Crystal, Functional, Remark, Reaction energy for dissociation at 0 K [eV]
fragmentation of gas-phase WO(NH₂)⁺ to NH₂⁺ and neutral WO, ωB97M-V//ωB97X-D3(BJ), not checked against measurements; a ground state's spin is unsure, 7.25
gas-phase dissociation Ni(NMe2)⁺ → Ni⁺ + NMe2, ωB97M-V//ωB97X-D3(BJ), not checked against measurements; the double hybrid and the other functionals disagree, 3.04